When a single copper impurity atom in Ta₃GaC [#63] is calculated with GGA-PBEsol, the ΔH_sol(Cu on Ga site) is 0.43 eV, the enthalpy of solution of Cu substituting for Ga at the solubility limit is 0.45 eV and the relaxation volume of Cu on the Ga site is -1.9 Å3.